Zr2Te (zirconium telluride) [C2/m, monoclinic]
functional: r2SCAN
real part of the dielectric function at 633 nm: 6.3
ε2 at 633 nm: 22

Zr-Ta-Mo compound ZrTa5Mo6 [Immm, orthorhombic]
functional: r2SCAN
intraband plasma frequency: 6.97 eV
root-mean-square Fermi velocity: 6.10 ×10⁵ m/s
ρ0λ product: 7.01 ×10⁻¹⁶ Ω m²
minimum plasma frequency: 6.31 eV
largest principal plasma frequency: 7.74 eV
ρ × λ (best axis): 5.90 ×10⁻¹⁶ Ω m²

Hf3Rh2PdGaAl2 [Amm2, orthorhombic]
functional: r2SCAN
Hf 5d electron count per atom (filled states): 2.9
occupied Hf 5d band center relative to the Fermi level: -2.63 eV
Rh 4d electron count per atom (filled states): 8.3
occupied Rh 4d band center relative to the Fermi level: -3.13 eV
Pd 4d electron count per atom (filled states): 9.2
occupied Pd 4d band center relative to the Fermi level: -4.12 eV

Ti6Rh5Ga [Immm]
functional: r2SCAN
average QTAIM charge of Ti: 1.35 e
average QTAIM charge of Rh: -1.47 e
average QTAIM charge of Ga: -0.73 e